First-principles data

Ag5Cu (Amm2), (010) surface, 8.4 Å film by r2SCAN meta-GGA -> mean density of states in a window of roughly ±0.2 eV centred on EF 0.306 states/eV per atom
Ca4Pt3Ag (R-3m, #166) by MACE-MPA-0 (machine-learned potential) (remark: without LO-TO splitting) -> highest optical phonon frequency at Γ 207 cm-1
Na3LaCl6 (R-3, #148), (11-20) surface, 7.0 Å film by HSE06 hybrid DFT -> mean NN distance 2.714 Å, vertical distance between the film's topmost and bottommost nuclei 5.157 Å, closest atom–atom distance 2.672 Å
Au2Cu, (001) film, about 11 Å thick by HISS -> workfunction 4.99 eV
Cs2SnCl4Br2 (I4/mmm, #139) by HSE06 hybrid DFT -> calculated Eg^dir 3.485 eV
ZrV4Mo (F-43m), neutral Zr vacancy, 24-atom cell by r2SCAN meta-GGA -> largest host-atom relaxation distance 0.128 Å
NbVMn2 (P4/mmm), Mg substituting for Mn, 12.5% Mg by r2SCAN meta-GGA -> unit-cell parameter a 2.984 Å, lattice parameter c 6.001 Å, mean dopant–neighbour distance over the 14 closest atoms 2.797 Å, change in average atomic volume 3.150 %
NbMnFeAl (F-43m, #216) by r2SCAN meta-GGA -> total magnetic moment per atom 1.10 μ_B/atom
V6Cr4MoIn (Immm, #71) by HSE06 hybrid DFT -> mean density of states in a window of roughly ±0.4 eV centred on EF 0.549 states/eV per atom, alloy formation enthalpy from the Immm parent compounds V6Cr5In and V6Mo5In 20.41 meV/atom
Pb6S4SeTe (Cm, #8), neutral lead vacancy (V_Pb) (next to 5 S), 36-atom cell, from the pure elements by r2SCAN+rVV10 -> formation energy 2.96 eV
NaBe4P3 (C2/m, #12) by MACE-MPA-0 (machine-learned potential) -> volume 14.3 A^3/atom
V2Ru3Ir3 (P-6m2, #187), substitutional copper impurity at the iridium site (Cu_Ir), 1 in 9 by PET-OMAD-S (machine-learned potential) -> energy of substitution 1.18 eV
TiV3N4 (Pm-3m, #221) by PBEsol+DMFT -> largest persistent d-electron local moment in the paramagnet 0.619 μB, max. d-shell μ_inst 1.844 μB, quasiparticle mass enhancement 1.771
SnBi11Se9O12 (Amm2, #38) by HSE06 hybrid DFT (remark: doubtful) -> largest atomic spin magnetic moment 0.000 μB
ordered Hf0.5Ti0.5Br3 (P-31m, #162), substitutional selenium impurity at the bromine site (Se_Br), 5.56% Se by HSEsol -> total magnetization of the cell 3 μB, largest atomic spin magnetic moment 1.505 μB
Ta2VO6 (P4_2/mnm, #136), substitutional tellurium impurity at the tantalum site (Te_Ta), 25% Te by PBEsol+SOC (remark: not the ground state) -> total magnetization of the cell 4.994 μB, largest atomic spin magnetic moment 2.143 μB, magnitude of the largest atomic orbital magnetic moment 0.075 μB